Computed values

hybrid DFT (HSE06) run on rutile (titanium dioxide), interstitial C atom finished: ε(+4/+3) − E_v = 2.96 eV, E_c − ε(+4/+3) = 0.45 eV
hybrid DFT (HSE06) run on monoclinic hafnium oxide, S-on-O substitution complexed with a S-on-O substitution (remark: S_O–S_O(+6) may not be converged; the host may rearrange around S_O–S_O(+6); a level of S_O–S_O may be missing) finished: ε(+6/+4) − E_v = 1.26 eV, E_c − ε(+6/+4) = 4.42 eV
r2SCAN with HSE06 band edges run on CaAl4S7 [Pmn21], S on Al's site, site 4b at 0.12 0.65 0.22 (remark: further charges may be stable) finished: ε(+1/0) − E_v = 1.56 eV, E_c − ε(+1/0) = 2.96 eV, ε(0/-1) − E_v = 1.70 eV, E_c − ε(0/-1) = 2.82 eV, ε(-1/-3) − E_v = 3.14 eV, E_c − ε(-1/-3) = 1.38 eV
hybrid DFT (HSE06) run on mullite-type Bi2Al4O9, Al self-interstitial (remark: further charges may be stable) finished: ε(+3/+2) − E_v = 2.82 eV, E_c − ε(+3/+2) = 1.28 eV, ε(+2/+1) − E_v = 2.83 eV, E_c − ε(+2/+1) = 1.26 eV
r2SCAN with HSE06 band edges run on ordered In0.125Ga0.875As [F-43m, no. 216], As on the Ga site, 24g site at (0.0, 0.25, 0.25) (remark: further charges may be stable) finished: ε(+1/0) − E_v = 0.61 eV, E_c − ε(+1/0) = 0.44 eV
r2SCAN with HSE06 band edges run on K3VO3S [P21/m], F on O's site, site 2e at 0.69 0.25 0.52 finished: ε(+1/0) − E_v = 2.24 eV, E_c − ε(+1/0) = 2.10 eV
r2SCAN+rVV10 with HSE06 band edges run on ordered AgAlTe1.5S0.5 [C2, no. 5], F-on-S substitution finished: ε(+1/-1) − E_v = 1.05 eV, E_c − ε(+1/-1) = 1.10 eV
hybrid DFT (HSE06) run on ordered GaSb0.25As0.75 [P-43m, no. 215], Si-on-Ga substitution finished: ε(+1/0) − E_v = 0.84 eV, E_c − ε(+1/0) = 0.00 eV
hybrid DFT (HSE06) run on Zr3SiO8 [I-42m, no. 121], Nb-on-Zr substitution, crystallographic site 4d, (x, y, z) = (0, 0.5, 0.25) finished: ε(+1/0) − E_v = 3.72 eV, E_c − ε(+1/0) = 1.94 eV, ε(0/-1) − E_v = 4.37 eV, E_c − ε(0/-1) = 1.28 eV
hybrid DFT (HSE06) run on ordered Hf0.5Zr0.5O2 [Pc, no. 7], Y-on-Zr substitution complexed with a Ta-on-Hf substitution, compositionally ordered alloy finished: ε(+1/0) − E_v = 0.47 eV, E_c − ε(+1/0) = 5.11 eV, ε(0/-1) − E_v = 4.77 eV, E_c − ε(0/-1) = 0.82 eV
DD-RSH-CAM run on rock salt calcium oxide [Fm-3m, no. 225], S-on-O substitution finished: ε(+2/0) − E_v = 1.28 eV, E_c − ε(+2/0) = 5.79 eV
hybrid DFT (HSE06) run on ordered Mg0.25Cd0.75S [P-43m, no. 215], In-on-Cd substitution finished: ε(+1/0) − E_v = 2.65 eV, E_c − ε(+1/0) = 0.04 eV